Computed values

splitting of SiCl(CH3)3* into co-products SiCl(CH3)2* and CH3* on the (111) face of nickel; harmonic transition-state theory on r2SCAN+rVV10//rev-vdW-DF2 (remark: the same calculation in rev-vdW-DF2 missed its lab check on barriers; a lower path, on which other bonds change too, may exist); log10 of the forward rate constant in s⁻¹ at 200 °C: -3.3; log10 of the forward rate constant in s⁻¹ at 300 °C: -0.7; log10 of the forward rate constant in s⁻¹ at 400 °C: 1.0; log10 of the reverse rate constant in s⁻¹ at 300 °C, per site at unit coverages: -6.2; log10 of the fraction of gas-phase collisions with the surface that lead to reaction at 300 °C: -10.9
2×1-reconstructed (100) face of silicon with one hydrogen atom chemisorbed on every dimer atom, band of the symmetric Ru-C stretch of CH bonded to two C and Ru (mixed with the motion of the slab's own bonds; one mode per cell) at the reacting site after the step Si-H* + Ru(EtCp)(dmpd) → Si-Ru(EtCp)* + Hdmpd (dmpd = 2,4-dimethylpentadienyl), 1.2 nm² surface cell; r2SCAN+rVV10 (remark: the product may have lower forms; less sure, as it couples to atoms that were held); participation of the named motion in the band: 47 %
zincblende indium phosphide, phosphorus self-interstitial (P_i), spin-polarized, total moment 0 μB at charge state +3 and 1 μB at charge state +2; hybrid DFT (HSE06) (remark: one charge is never the lowest (negative U); such energies were too low in their lab check); Eem^vert (e⁻ capture, initial q = +3): 0.37 eV; E_abs for hole photoemission to the valence band from q = +3 (vertical): 0.98 eV
low quartz (silica), nitrogen–carbon complex (N_O–C_Si), charge-state-specific ground-state geometry; DD-r2SCAN (remark: the supercell may bias an open shell's anisotropy; not checked against measurements); lowest eigenvalue of the elastic dipole tensor in charge state 0 (positive for lattice expansion): -8.7 eV; intermediate eigenvalue of the elastic dipole tensor in charge state 0 (positive for lattice expansion): -7.3 eV; largest principal value of the elastic dipole tensor in charge state 0 (positive for lattice expansion): -2.7 eV
hydroxylated monoclinic ZrO2(-111), with 4.5 bridging OH per nm², C atom (bonded to 2 C and S) of intact adsorbed PhSH, coverage 0.75 per nm²; r2SCAN ΔSCF on r2SCAN+rVV10 geometries (remark: not checked against measurements; at best metastable, as a reacted form is lower); core-level C 1s binding-energy shift (relative to C bonded to 2 C and S in gaseous PhSH): -0.64 eV; initial-state part of the C 1s shift (relative to C bonded to 2 C and S in gaseous PhSH): 0.49 eV; final-state (screening) part of the C 1s shift (relative to C bonded to 2 C and S in gaseous PhSH): -1.13 eV
vacant O site near the interface of orthorhombic-phase Hf0.5Zr0.5O2(100) on amorphous Al2O3, at a depth of 2.9 Å in amorphous Al2O3 from interface 2, 3-fold coordinated by Al; DFT (r2SCAN) (remark: one site in one model; the glass itself may hold the carrier; a lower structure may be missing; the same calculation in HSE06 missed its lab check); defect charge transition energy (+2/0) above the valence band edge of orthorhombic Hf0.5Zr0.5O2: 4.07 eV
interstitial H atom near the interface of a HfO2 layer on Ge(001), 0.2 Å into the Ge from interface 1, the upper (001) face of Ge against HfO2, bonded to 1 O at charge +1, bonded to 1 O at charge -1, Fermi level at the VBM of Ge, against H2 molecules; HISS (remark: one site in one model; its rebonding leaves an atom further out short of a bond; not checked against measurements); E^f (q = 0): 1.14 eV
surface reaction Rh(CH2CHCH2)3(ads) + O(ads) → Rh(CH2CHCH2)2(CH2CHCH)(ads) + OH(ads) on Rh(100); rev-vdW-DF2 (remark: this method puts whole depositions too far uphill; a bond is so stretched that an adsorbate may be little more than its pieces); energy of reaction with all species adsorbed separately: -0.52 eV
the aqueous cleavage of the Si-N bond of Si(NH2)2(OH)-NH2 (a cluster model of silicon nitride) by HF with HCl, 3 further explicit waters, etchant at 1 mol/L, its parts already together, associative path; ωB97M-V/SMD//B3LYP-D4 (remark: this method missed its lab check); G_rel of the reactant complex (RC) at 25 °C, with the infinitely separated reactants set to zero: -36.9 kJ mol⁻¹; G(TS1) − G(separated reactants) for Si–O formation at 25 °C: -27.5 kJ mol⁻¹; relative free energy ΔG of the adduct IM1 at 25 °C (separated reactants taken as zero): -61.2 kJ mol⁻¹; relative Gibbs energy of TS2 (2 H transfers, 25 °C, separated reactants = 0): -40.5 kJ mol⁻¹; second-intermediate free energy referenced to the free reactants (adduct, 25 °C): -97.5 kJ mol⁻¹; relative free energy of TS3 (2 H transfers, 25 °C, isolated reactants = 0): -78.0 kJ mol⁻¹
interstitial Ni in organosilicate glass (SiCOH) with a CH3/Si ratio of 2/3, charge q = +1, average of all cells; PBEsol on r2SCAN geometries (remark: not checked against measurements; the glass is a bond-switching model); diffusion barrier for 10 Å of travel starting at the global-minimum site: 0.87 eV
wurtzite aluminum nitride (space group No. 186), magnesium–magnesium complex (Mg_Al–Mg_Al), charge-state-specific ground-state geometry; DFT (r2SCAN) (remark: not checked against measurements); min eig(Pij), elastic dipole tensor, q = +1, EF − E_VBM = 0 (positive for expansion): 11.0 eV; elastic dipole tensor, middle principal component, q = +1, EF at VBM, positive if the defect expands the lattice: 13.4 eV; largest principal elastic dipole component, q = +1, Fermi level referenced to and set at the VBM (positive sign for lattice dilation): 15.7 eV
amorphous oxide with a metal composition of In:Ga:Zn = 3:2:1, O atom (bonded to 3 Ga; 3.37 Å from the defect) at interstitial H (charge +1; as a hydroxyl; nearest metals Ga at 2.3 Å, Zn at 2.5 Å, Ga at 2.7 Å, In at 2.7 Å and Ga at 3.0 Å); DFT (r2SCAN) (remark: not checked against measurements; a learned potential made the glass; without the cell's charged background, about 0.2 eV higher per unit of positive charge; with the core hole its sign may differ); initial-state ΔBE(O 1s) vs. the O mean in the defect-free film: 0.69 eV; initial-state O 1s core-level shift (CLS) from the same atom's binding energy in the pristine structure: 0.01 eV